Calculated properties

GGA-PBEsol predicts that Br incorporated on the Te sublattice (Br_Te) (next to 3 Bi) in a sheet of BiSbSeTe2 (Br doping level: 7.14%) (remark: doubtful) has a work function of 4.1 eV.